Computed values

Calculations on trigonal InSiS$_{3}$ (P$\bar{3}$1m) (+2% [1$\bar{1}$00] uniaxial strain) with rev-vdW-DF2 yield an energy relative to the unstrained cell of 2.593 meV/atom and a uniaxial stress, positive in tension of 1.889 GPa.
With DFT (PBEsol), we obtain for cubic NaTaF$_{6}$ (Fm$\bar{3}$m) (biaxially strained by +1% in the (111) plane) an energy relative to the unstrained cell of 0.202 meV/atom and a mean in-plane stress, positive in tension of 0.203 GPa.
With HSE03, we obtain for L10 CoPt (P4/mmm) (-0.75% biaxial strain in the (001) plane) (remark: doubtful) an energy relative to the unstrained cell of 0.642 meV/atom.
With PET-MAD-S 1.6 (machine-learned potential), we obtain for Sc2Ti2Ir3 (R-3m) (+1.5% uniaxial strain along [1-100]) an energy relative to the unstrained cell of 2.078 meV/atom and a uniaxial stress, positive in tension of 2.390 GPa.
With rVV10, we obtain for triclinic C$_{5}$H$_{13}$N$_{3}$O$_{3}$ (P$\bar{1}$) (biaxially strained by +1% in the (001) plane) (remark: doubtful: the cell isn't fully relaxed) an energy relative to the unstrained cell of 0.235 meV/atom and a mean in-plane stress, positive in tension of 0.412 GPa.
With non-SCC DFTB (tight binding), we obtain for coesite (SiO2) (C2/c) (-2% biaxial strain in the (100) plane) an energy relative to the unstrained cell of 4.852 meV/atom and a mean in-plane stress, positive in tension of -3.581 GPa.
With r2SCAN meta-GGA, we obtain for In5GaP4Sb2 (Pmm2) (+0.8% biaxial strain in the (010) plane) an energy relative to the unstrained cell of 1.258 meV/atom and a mean in-plane stress, positive in tension of 0.952 GPa.
Calculations on SrHg2Ga2 (P4/nmm) (-1% biaxial strain in the (110) plane) with r2SCAN meta-GGA yield an energy relative to the unstrained cell of 1.782 meV/atom and a mean in-plane stress, positive in tension of -1.025 GPa.
With r2SCAN meta-GGA, we obtain for rhombohedral In$_{2}$Ga$_{3}$As$_{2}$Sb$_{3}$ (R3m) (biaxially strained by -0.8% in the (0001) plane) an energy relative to the unstrained cell of 1.451 meV/atom and a mean in-plane stress, positive in tension of -0.965 GPa.
With Stillinger-Weber (force field), we obtain for rhombohedral Hg$_{4}$SSe$_{2}$Te (R3m) (biaxially strained by -1.5% in the (10$\bar{1}$0) plane) an energy relative to the unstrained cell of 2.999 meV/atom and a mean in-plane stress, positive in tension of -1.124 GPa.
Calculations on MgCdS2 (P3m1) (-1% biaxial strain in the (10-10) plane) with PET-OMAD-S (machine-learned potential) yield an energy relative to the unstrained cell of 1.055 meV/atom and a mean in-plane stress, positive in tension of -0.723 GPa.
Calculations on tetragonal ordered PbSe$_{0.5}$S$_{0.5}$ (P4/mmm) (biaxially strained by -1.5% in the (001) plane) with TPSS yield an energy relative to the unstrained cell of 6.037 meV/atom and a mean in-plane stress, positive in tension of -2.397 GPa.
Calculations on tetragonal Mn$_{4}$Co$_{2}$GaSi (P$\bar{4}$m2) (biaxially strained by +2.4% in the (001) plane) with PET-OMat-S (machine-learned potential) yield an energy relative to the unstrained cell of 10.79 meV/atom and a mean in-plane stress, positive in tension of 5.838 GPa.
Calculations on tetragonal CaTiO3 (I4/mcm) (-4.5% biaxial strain in the (001) plane, other dimensions held) with PET-OMat-S (machine-learned potential) yield an energy relative to the unstrained cell of 60.38 meV/atom and a mean in-plane stress, positive in tension of -20.88 GPa.
With PET-OMat-S (machine-learned potential), we obtain for δ-Ni$_{2}$Si (-1% [010] uniaxial strain) an energy relative to the unstrained cell of 0.712 meV/atom and a uniaxial stress, positive in tension of -2.100 GPa.
With Stillinger-Weber (force field), we obtain for an isolated sheet of WMoS$_{3}$Se (ΔL/L$_{0}$ = +2% along the in-plane direction orthogonal to a shortest lattice vector, other dimensions clamped) an energy relative to the unstrained cell of 4.100 meV/atom and a uniaxial stress, positive in tension of 2.221 N/m.